DFT results

At the PBEsol+D3(BJ) level, ZnCd$_2$S$_2$Te (Cm) (remark: doubtful: it includes the strain energy of another functional's geometry) shows an energy of mixing ΔE$_{mix}$ (reference states: Zn$_3$S$_2$Te and Cd$_3$S$_2$Te, both in space group Imm2) of 10.98 meV atom⁻¹.